Simulation summary

Crystal & Space group & Case & Functional & Remark & Result \\
\hline
BaAgSi6 & P4/mmm & on the lattice of BaAgGa6 & PBEsol & - & density of states within about 0.2 eV of the Fermi level 0.440 states/eV per atom \\
cubic Li2AgIn & F-43m & - & vdW-DF-cx & - & elastic constant C44 43.50 GPa; Poisson's ratio (Hill average) 0.311 \\
orthorhombic ScGe2 & Cmcm & under biaxial strain of -2.4% in the (001) plane, other dimensions fixed & rev-vdW-DF2 & - & density of states within about 0.2 eV of the Fermi level 0.376 states/eV per atom \\
monoclinic ZrPtSSe3 & Cm & - & HSE06+BSE & - & median energy of the optical transitions 3.209 eV \\
Ag12CuIn3 & P4/mmm & - & r²SCAN & - & energy of formation -0.01 eV/atom \\
BaTa4C6 & P4/mmm & +2% uniaxial strain along [110] & r2SCAN+rVV10 & - & density of states within about 0.4 eV of the Fermi level 0.487 states/eV per atom \\
monoclinic ScGaCl6 & C2 & - & GW (G₀W₀@HSE06) & - & onset of strong absorption (10 per μm) 6.718 eV; reflectance at 589 nm 7.704 %; refractive index at 589 nm 1.768; extinction coefficient at 589 nm 0.000; refractive index at 193 nm 2.178; extinction coefficient at 193 nm 0.001 \\
L12 CrPd3 & Pm-3m & -0.8% (001) biaxial strain & r2SCAN+rVV10 & - & calculated band gap 0.00 eV \\
tetragonal Ti5In4 & I4/mmm & - & r²SCAN & doubtful: it includes the strain energy of another functional's geometry & energy of formation -0.17 eV/atom \\
orthorhombic InAl5P6 & C222 & - & r2SCAN+D3(BJ) & doubtful & mean electron mass 0.34 m_e \\
tetragonal Sr2VSe4 & I4/mmm & - & HSE06 & - & largest spin moment on one atom 1.677 μB \\
hexagonal Nb3HfSi2Sn2 & P-6m2 & - & r²SCAN & - & density 7.920 g/cm³; mean distance to the nearest neighbour 2.615 Å; lattice constant a 3.668 Å; lattice constant c 27.02 Å; mean distance from the Hf site to its 3 nearest neighbours 2.596 Å \\
HgInSbSe & R3m & - & PBEsol & - & volume 32.0 Å³/atom \\
triclinic Ca2AlCrF10 & P-1 & at a pressure of 6 GPa & HSE06 & - & largest spin moment on one atom 2.852 μB \\
Fe13Ni & Amm2 & -0.75% biaxial strain in the (100) plane & PET-OMat-S (machine-learned potential) & - & energy relative to the unstrained cell 1.292 meV/atom; mean in-plane stress, positive in tension -2.751 GPa \\
trigonal LiLaPt2Al2 & P-3m1 & - & HSE06 & - & lowest optical phonon at the zone centre (negative if imaginary) 62.00 cm⁻¹ \\
tetragonal TaTiMoPd & P4mm & fixed HfTiMoPd cell & optB88-vdW & - & calculated band gap 0.00 eV \\
K2HgSnSe4 & I-42m & - & LDA & - & elastic Debye temperature 187.8 K \\
tetragonal ordered TiFeRhAl0.5Ga0.5 & P-4m2 & - & MACE-MPA-0 (machine-learned potential) & - & energy of formation -0.67 eV/atom \\
Ni3Sb4 & C2/m & at 5 GPa & r²SCAN & - & lattice constant a 12.11 Å; lattice constant b 3.972 Å; lattice constant c 5.369 Å; density 8.824 g/cm³; mean distance to the nearest neighbour 2.557 Å; shortest distance from Sb to its first shell of neighbours 2.517 Å \\
tetragonal K2NaZrOF5 & I4mm & - & PBEsol & - & volume 15.9 Å³/atom \\
trigonal Ni2CoCuIn2 & P3m1 & - & LDA & - & density of states within about 0.2 eV of the Fermi level 0.697 states/eV per atom; spin polarisation near the Fermi level -2.86 %; largest spin moment on one atom 0.339 μB \\
cubic RbKNaCuF6 & F-43m & - & HSE06 & - & calculated band gap 3.92 eV \\
hexagonal TiPdAl & P63/mmc & - & PET-OMat-S (machine-learned potential) & - & energy of formation -0.69 eV/atom \\